Computed values

Nb4Ta [I4/m] by DFT-PBEsol → volume 17.5 A^3/atom
InSc2N3 [I-4m2] by DFT-PBEsol → lowest zone-center optical phonon frequency (negative if imaginary) 123.7 cm^-1, average κ_L at room temperature 42.13 W/m·K, lattice thermal conductivity perpendicular to the c axis at room temperature 52.46 W/m·K, orientation-averaged phonon thermal conductivity at room temperature for isotopically pure material 42.25 W/m·K